Calculated properties

Calculations on tetragonal NbAgZn2 [P4/mmm, tetragonal] with r2SCAN yield an interband ε2 (0.5 eV) of 44, an interband ε2 (0.75 eV) of 34, an interband ε2 (1 eV) of 32, an interband ε2 (1.25 eV) of 22, an interband ε2 (1.5 eV) of 13 and an interband ε2 (2 eV) of 16.
With r2SCAN, we obtain for orthorhombic Ag5Sn3 [Cmcm, orthorhombic] an energy of formation of 0.12 eV/atom.
Calculations on SrSc2In3 [P4/mmm] with r2SCAN yield a unscreened plasma energy of free electrons of 3.33 eV, a least unscreened plasma energy over polarisations of 2.13 eV, a lowest plasmon of 11.78 eV, a plasmonic quality −ε1/ε2 at 633 nm of 0.09, a sunlight absorbed by an opaque piece of 42 % and a daylight through a 10 nm film of 25 %.
Calculations on tetragonal Hf2Pt2In [P4/mbm, tetragonal] with r2SCAN yield an electrons per atom (filled shells, Hf 5d) of 2.9, a band centre from the Fermi level (filled shells, Hf 5d) of -3.16 eV, an electrons per atom (filled shells, Pt 5d) of 8.9, a band centre from the Fermi level (filled shells, Pt 5d) of -4.19 eV, an electrons per atom (filled shells, In 5s) of 1.1 and a band centre from the Fermi level (filled shells, In 5s) of -6.32 eV.